At the DFT-r2SCAN level, BaPm2F8 [C2/m] shows a mean electron effective mass of 1.20 electron masses.